Task: estimate the r2SCAN on HSE06 geometries result for interstitial Co in monoclinic HfO2 (P21/c) (charge +2, spin 1/2, about Ci symmetry, nucleus: O with 1 Co at 1.89 Å and 3 Hf at 2.15 to 2.22 Å, 1.89 Å from the atom with the most spin, mean of 2 alike).
Answer: eQV_zz/h at the ¹⁷O nucleus -3.91 MHz and site spin magnetisation (Voronoi-cell integration) -0.024 electrons

Q: What does r2SCAN on HSE06 geometries give for the tin–carbon complex (Sn_Si–C_O) in α-quartz O2Si (P3_221, No. 154) (charge +1, spin 1/2, about C1 symmetry, nucleus: O with 1 C at 1.42 Å, 1 Si at 1.70 Å and 1 Sn at 2.30 Å, part of the defect, 1.42 Å from the atom with the most spin) (remark: this charge is never the stable one)?
A: The eQV_zz/h at the ¹⁷O nucleus is -8.58 MHz and the site spin magnetisation (Voronoi-cell integration) is 0.054 electrons.

Q: What does r2SCAN on HSE06 geometries give for an antimony atom occupying an aluminum lattice site (Sb_Al) in alpha-Al2O3 (charge -1, spin 1/2, about C3 symmetry, nucleus: O with 4 Al at 1.88 to 2.00 Å, 2.93 Å from the atom with the most spin, mean of 3 alike)?
A: The eQV_zz/h at the ¹⁷O nucleus is 2.24 MHz and the site spin magnetisation (Voronoi-cell integration) is 0.052 electrons.

Task: estimate the r2SCAN on HSE06 geometries result for the fluorine–aluminum complex (F_i–Al_Ga) in GaInO4Zn (P2/m, No. 10) (Ga and Zn ordered in rows, charge +2, spin 3/2, about C1 symmetry, nucleus: O with 1 Ga at 1.91 Å and 2 Zn at 2.04 Å, 5.87 Å from the atom with the most spin).
Answer: eQV_zz/h at the ¹⁷O nucleus -8.05 MHz and site spin magnetisation (Voronoi-cell integration) 0.582 electrons